Q: What does r²SCAN give for the (010) surface of marcasite-type RuSb2 (Pnnm) (16.7 Å film) (remark: doubtful: it includes the strain energy of another functional's geometry)?
A: The surface energy per unit area is 1.2 J/m^2.

Q: What does PBE give for the (10-11) surface of TiCo6Ge6 (P6/mmm) (3.8 Å film)?
A: The workfunction is 4.6 eV.

Task: estimate the PBE result for chalcopyrite CuGaS2.
Answer: highest zone-center phonon frequency of the computed cell 341.4 cm⁻¹

Q: What does SevenNet-0 (machine-learned potential) give for GeSiO4 (Cmmm)?
A: The V/N is 9 Å^3/atom.